Computed values

| Crystal | Space group | Case | Functional | Remark | Result |
|---|---|---|---|---|---|
| ordered In0.875Al0.125 | Fm-3m, no. 225 | - | PBEsol | doubtful | density of states within about 0.2 eV of the Fermi level 0.463 states/eV per atom |
| Ta2Nb3C2N3 | P-6m2, no. 187 | on the lattice of Ta2Mo3C2N3 | PBEsol+SOC | - | density of states within about 0.2 eV of the Fermi level 0.399 states/eV per atom |
| TiMoSi2C4 | P3m1, no. 156 | at 4 GPa | TASK | - | density of states within about 0.2 eV of the Fermi level 0.184 states/eV per atom |
| intermetallic ScZn3 | Pm-3m, no. 221 | - | r2SCAN+SOC | - | density of states within about 0.2 eV of the Fermi level 0.758 states/eV per atom; mean Fermi velocity 5.185 10⁵ m/s |
| TiTaRuAl5 | P4/mmm | - | HSE06 | - | density of states within about 0.2 eV of the Fermi level 0.520 states/eV per atom |
| calcium gold zinc silicide (CaAuZn2Si) | I4mm, no. 107 | -3.6% uniaxial strain along [100], other dimensions held | WC | - | density of states within about 0.2 eV of the Fermi level 0.326 states/eV per atom |
| ordered SrInP0.5As0.5 | P-6m2, no. 187 | on the lattice of Sr2Au2PAs | HSE06 | - | density of states within about 0.2 eV of the Fermi level 0.429 states/eV per atom |
| CaAg2GeSi | I4mm, no. 107 | - | OFR2 | - | density of states within about 0.2 eV of the Fermi level 0.288 states/eV per atom |